[r²SCAN] CaMgPH (#166), -1% biaxial strain in the (11-20) plane: energy relative to the unstrained cell = 1.306 meV/atom, mean in-plane stress, positive in tension = -1.147 GPa
[PET-MAD-S 1.6 (machine-learned potential)] stannite Cu2CdSnSe4 (I-42m), +3% uniaxial strain along [001]: energy relative to the unstrained cell = 2.437 meV/atom, uniaxial stress, positive in tension = 1.083 GPa
[DFT-LDA] powellite (CaMoO₄), +3% biaxial strain in the (110) plane, other dimensions held: energy relative to the unstrained cell = 13.48 meV/atom, mean in-plane stress, positive in tension = 5.417 GPa
[GGA-PBEsol] KGaSe₂ (#15), +2.4% biaxial strain in the (001) plane: energy relative to the unstrained cell = 2.504 meV/atom, mean in-plane stress, positive in tension = 0.537 GPa
[PET-MAD-S 1.6 (machine-learned potential)] SiGe (#38), +4.5% shear strain between [100] and [001]: energy relative to the unstrained cell = 8.610 meV/atom, shear stress = 2.779 GPa
[AM05] Pb5SnS5Se (P3m1), +3.6% biaxial strain in the (0001) plane, other dimensions held: energy relative to the unstrained cell = 24.23 meV/atom, mean in-plane stress, positive in tension = 3.830 GPa
[r²SCAN] CdHfO3 (R-3), +2.4% biaxial strain in the (10-10) plane: energy relative to the unstrained cell = 9.744 meV/atom, mean in-plane stress, positive in tension = 4.807 GPa
[r²SCAN] antiperovskite Sr₃SnO, +1.6% uniaxial strain along [001]: energy relative to the unstrained cell = 1.801 meV/atom, uniaxial stress, positive in tension = 1.295 GPa
[r²SCAN] chalcopyrite CuGaSe₂, -0.8% uniaxial strain along [100]: energy relative to the unstrained cell = 0.242 meV/atom, uniaxial stress, positive in tension = -0.441 GPa
[rVV10] ZrSe2I2 (C2/m), +1% biaxial strain in the (001) plane: energy relative to the unstrained cell = 1.307 meV/atom, mean in-plane stress, positive in tension = 0.628 GPa
[r²SCAN] Li₆YLuAs₄ (#12), +1% biaxial strain in the (100) plane: energy relative to the unstrained cell = 1.612 meV/atom, mean in-plane stress, positive in tension = 1.483 GPa
[GGA-PBEsol] NbGaF6 (P312), -0.8% biaxial strain in the (0001) plane: energy relative to the unstrained cell = 0.048 meV/atom, mean in-plane stress, positive in tension = -0.057 GPa
[rev-vdW-DF2] Hf2ZrS2Se4 (C2/m), -2% biaxial strain in the (001) plane: energy relative to the unstrained cell = 4.884 meV/atom, mean in-plane stress, positive in tension = -1.689 GPa
[r2SCAN+SOC] Ca₂BiBr (#166), -1% uniaxial strain along [0001]: energy relative to the unstrained cell = 0.288 meV/atom, uniaxial stress, positive in tension = -0.278 GPa
[CHGNet 0.3.0 (machine-learned potential)] TaMo₅ (#10), -2% uniaxial strain along [100]: energy relative to the unstrained cell = 2.004 meV/atom, uniaxial stress, positive in tension = -1.939 GPa
[vdW-DF-cx] monoclinic NiP₂ (#15), -1.5% biaxial strain in the (010) plane: energy relative to the unstrained cell = 5.688 meV/atom, mean in-plane stress, positive in tension = -4.282 GPa
[PET-OMat-S (machine-learned potential)] Ca2RhPt3 (R-3m), +6.75% shear strain between [1-100] and [0001]: energy relative to the unstrained cell = 14.74 meV/atom, shear stress = 3.745 GPa
[GGA-PBEsol] YGaAl3N5 (Imm2), +1.5% biaxial strain in the (100) plane, other dimensions held: energy relative to the unstrained cell = 6.904 meV/atom, mean in-plane stress, positive in tension = 6.000 GPa
[GGA-PBEsol] K₄GaBr₅ (#79), +1% biaxial strain in the (001) plane: energy relative to the unstrained cell = 0.854 meV/atom, mean in-plane stress, positive in tension = 0.392 GPa
[PET-OMAD-S+D3(BJ) (machine-learned potential)] As₄Se₃Te₃ (#8), -2% biaxial strain in the (100) plane: energy relative to the unstrained cell = 4.873 meV/atom, mean in-plane stress, positive in tension = -1.653 GPa
[Stillinger-Weber (force field)] sphalerite-type CdSe, -1.2% biaxial strain in the (110) plane: energy relative to the unstrained cell = 2.749 meV/atom, mean in-plane stress, positive in tension = -1.339 GPa
[Tersoff (force field)] zincite (ZnO), +1.6% biaxial strain in the (10-10) plane, other dimensions held: energy relative to the unstrained cell = 5.987 meV/atom, mean in-plane stress, positive in tension = 4.886 GPa
[DFT-LDA] β-BeO, -1% uniaxial strain along [110]: energy relative to the unstrained cell = 0.854 meV/atom, uniaxial stress, positive in tension = -3.500 GPa
[DFT-LDA] gamma-TeO₂ (#19), +1.5% shear strain between [010] and [001] (remark: doubtful: it relaxed to a cell whose proportions differ from the given one's by over 8%): energy relative to the unstrained cell = 0.616 meV/atom, shear stress = 0.883 GPa
[GGA-PBEsol] GaAlAsSb (#25), -2.4% biaxial strain in the (001) plane: energy relative to the unstrained cell = 9.296 meV/atom, mean in-plane stress, positive in tension = -2.473 GPa
[rev-vdW-DF2] B2AsN (P-4m2), +1.5% biaxial strain in the (001) plane, other dimensions held: energy relative to the unstrained cell = 6.190 meV/atom, mean in-plane stress, positive in tension = 6.557 GPa
[vdW-DF3-opt2] CuGaSeTe (#24), +1.6% biaxial strain in the (100) plane: energy relative to the unstrained cell = 2.157 meV/atom, mean in-plane stress, positive in tension = 1.068 GPa
[GGA-PBEsol] LiCdPTe₄ (#82), -2.4% uniaxial strain along [110]: energy relative to the unstrained cell = 0.776 meV/atom, uniaxial stress, positive in tension = -0.334 GPa
[GGA-PBEsol] Sc₂GaAlN₄ (#82), +2.4% biaxial strain in the (001) plane, other dimensions held: energy relative to the unstrained cell = 14.74 meV/atom, mean in-plane stress, positive in tension = 7.847 GPa
[PET-OMAD-S+D3(BJ) (machine-learned potential)] S (#20), -1.5% biaxial strain in the (001) plane: energy relative to the unstrained cell = 1.127 meV/atom, mean in-plane stress, positive in tension = -0.596 GPa
[r2SCAN+SOC] Cs2ZnF5 (P4/mmm), +2% biaxial strain in the (001) plane: energy relative to the unstrained cell = 1.620 meV/atom, mean in-plane stress, positive in tension = 0.592 GPa
[r²SCAN] baddeleyite-type TiO₂, +3% shear strain between [100] and [010]: energy relative to the unstrained cell = 3.376 meV/atom, shear stress = 3.726 GPa